{"formula": "AuSnSb", "sg": "P3m1", "case": "neutral Sn-on-Au antisite, 27-atom cell, from the pure elements", "xc": "DFT-r2SCAN", "formation energy [eV]": 0.5}
{"formula": "Ba3Mg2As4", "sg": "C2/m", "case": "(010) surface, 6.8 Å film", "xc": "HSEsol", "conduction band minimum below the vacuum level [eV]": 3.0}